| compound | symmetry | case | method | remark | result |
|---|---|---|---|---|---|
| pseudomorphic Ag on bare c-TaN(100) | - | - | RPBE | the same calculation in r2SCAN+rVV10 missed its lab check on wetting; a layer relaxed to another structure in this method; includes a change of the substrate itself; a soft, vacancy-free slab, unlike the real crystal | energy change per atom on transferring metal from its unstrained bulk to monolayer 3 -0.03 eV |
| bare Al(111) surface | - | ordered monolayer of the phosphonic acid C12H27O3P (R-PO(OH)2 → RPO3H* + ½ H2, R = dodecyl), 4.15 molecules per nm², 2 per cell | rev-vdW-DF2 | not checked against measurements; a thicker slab binds a little more weakly | energy of reaction per attached molecule starting from the unfunctionalised substrate and the gas (negative if downhill) -3.40 eV; grafting energy per unit area from the vapour onto the ungrafted surface (negative = favourable) -14.1 eV/nm² |
| hexagonal WC | P-6m2 | point defect Cd_W, rich limits set by the pure elements or spontaneous vacancies, ignoring other compounds | RPBE on r²SCAN geometries | not checked against measurements | solution energy of Cd under W-rich conditions, relative to bulk Cd 6.08 eV; solution energy of Cd under C-rich conditions, relative to bulk Cd 5.68 eV |
| α-quartz SiO2(0001) with 9.7 geminal silanols per nm² | - | band of the O-H stretch of hydrogen-bonded OH bonded to Hf and Si (one mode per cell) at the reacting site after the step O-H* + HfCl4 → O-HfCl3* + HCl, 1.4 nm² cell | DFT (PBEsol) | such values missed their lab check in r2SCAN+rVV10; the product may have lower forms | harmonic vibrational wavenumber ν̃ 3020 cm-1 |
| zincblende ZnS | - | point defect I_S | DD-RSH-CAM | this method missed its lab check | highest thermodynamically stable charge state 1 e; minimum stable charge q_min 0.00 e |
| Al(acac)(CH3)2(ads) → Al(acac)(CH3)(ads) + CH3(ads) on Cu(111) | - | acac: acetylacetonate | rev-vdW-DF2 | - | Al-C bond length in the transition state (breaking bond) 2.09 angstrom; TS imaginary mode frequency with a frozen slab (absolute value) 59 cm-1; net atomic Bader charges summed over the adsorbate in the transition state 0.06 e; E_ZPE(TS) − E_ZPE(IS) -0.02 eV |
| a shorted capacitor of polar (Pca21) HfO2 (001) between Mo(110) electrodes | - | 8 cation planes thick, bcc Mo strained to fit the film, abrupt single-domain model, polarization counted from cubic fluorite, with 1/2 N added for each outermost cation at its top interface, polarized toward the top interface | RPBE on r²SCAN+rVV10 geometries | not checked against measurements | change in conduction band offset at the top electrode relative to the stoichiometric interface -0.50 eV |
| Ta on Mo's site in free-standing monolayer MoS2 (2H) under 2% biaxial compression | - | - | dielectric-dependent range-separated hybrid r²SCAN | such values missed their lab check | (0/−1) CTL above the VBM 0.93 eV; (0/−1) CTL below the CBM 2.09 eV; position of the 0/-1 defect transition level relative to E_vac -5.65 eV |
| amorphous Ga-Zn-O with Ga:Zn = 1:1 | - | O atom (bonded to 1 Ga and 2 Zn; to 1 Ga and 3 Zn without the defect; 2.42 Å from the defect) at interstitial H (charge +1; as a hydroxyl; nearest metals Zn at 2.3 Å, Zn at 2.4 Å, Zn at 2.4 Å, Zn at 2.6 Å and Ga at 3.6 Å) | HSE06 on r²SCAN geometries | such values missed their lab check; a learned potential made the glass; the sign means little, as η is near 1 | ¹⁷O quadrupolar coupling constant C_Q 3.93 MHz |
| monoclinic Ga2O3 | - | V_O–Li_Ga, on the O site with 3 Ga neighbours at a mean 1.91 Å and the Ga site with 6 O neighbours at a mean 2.00 Å, net spin 1 μB at charge -1 and 0 μB at charge -2, in a metastable form at charge -2 | r2SCAN meta-GGA | one charge is never the lowest (negative U); such barriers missed their lab check, and real ones can be far lower | classical electron capture barrier at charge -1 from the configuration coordinate diagram 0.21 eV; nonradiative electron capture barrier in the Marcus approximation, charge state -1 before capture 0.18 eV |
| TiN(110)/FE-Hf0.5Zr0.5O2(001) (Pca2_1)/TiN(110) junction at zero bias (short circuit) | - | 8 cation planes thick, ordered alloy, rock-salt TiN strained to fit the film, abrupt single-domain model, polarization counted from cubic fluorite | PBEsol with a finer k-mesh on r²SCAN+rVV10 geometries | the same calculation in r2SCAN+rVV10 missed its lab check; includes any change in the interface's bonding | change in the interfacial barrier EC − EF on ferroelectric switching (P away from minus toward the electrode) 1.30 eV |
| reaction Ni(CH2CHCH2)(Cp)* → Ni(CH2CHCH)(Cp)* + H* on Ni-terminated δ-Ni2Si(100) (axes b < a < c) precovered with 5.7 CH3 per nm² | - | 1.05 nm² cell | RPBE//rev-vdW-DF2 | the layer rearranges into a higher form than its reference, and a lower one may exist; it binds differently on the clean surface | change in apparent activation energy relative to the clean surface, both measured from the gas phase 3.16 eV |
| alpha-Al2O3 | - | Cu_i–Ca_Al, charge -1, spin 1/2, about C3 symmetry, nucleus: O with 3 Al at 1.79 to 1.88 Å and 1 Cu at 2.10 Å, 2.46 Å from the atom with the most spin, mean of 3 alike | HSE06 hybrid DFT | this charge is never the stable one; the sign means little, as η is near 1 | nuclear quadrupole coupling constant of ¹⁷O 2.18 MHz; η 0.99 |
| surface reaction CH3N(CH3)CH2CH2NCH2_ads → CH3N(CH3)CH2CH2N_ads + CH2_ads at the Co/Si-terminated (110) surface of CoSi2 | - | - | harmonic transition-state theory on rev-vdW-DF2 | this method missed its lab check on barriers | log10(kf/s⁻¹) at 200 °C 5.3; log10(kf/s⁻¹) at 300 °C 6.7; log10(kf/s⁻¹) at 400 °C 7.7; log10 of the backward rate constant in site⁻¹ s⁻¹ at 300 °C and unit coverages -1.5; log10 of the reaction probability per incident gas molecule at 300 °C 0.0 |
| hydroxylated anatase TiO2(001), with 4.7 terminal OH per nm² | - | C atom (in C9H24N3Ti; bonded to 3 H and N; one of 3 alike) of the adsorbed product of the step O-H* + Ti(NEtMe)4 → O-Ti(NEtMe)3* + HNEtMe, coverage 0.78 per nm² | HSE06 ΔSCF on r²SCAN+rVV10 geometries | not checked against measurements; the real surface's full reconstruction is left out; the product may have lower forms | core-level C 1s binding-energy shift (relative to C bonded to 3 H and N in gaseous Ti(NEtMe)4, a mean over 4 such atoms) -0.29 eV |
| the gas-phase oxidative addition IrH(PF3)3 + CH4 → IrH2(CH3)(PF3)3 | - | - | r²SCAN-D4//ωB97X-D3(BJ) | the same calculation in ωB97M-V missed its lab check on activation energies | enthalpy barrier at 298 K with respect to the free reactants on the singlet potential energy surface 45.4 kJ/mol |